Calculated properties

compound, symmetry, theory, calculated band gap [eV]
La2Pd2O5, "P42/m, No. 84", hybrid DFT (HSE06), 2.86
Ti2PdAg, "P4/mmm, No. 123", DFT (r2SCAN), 0.00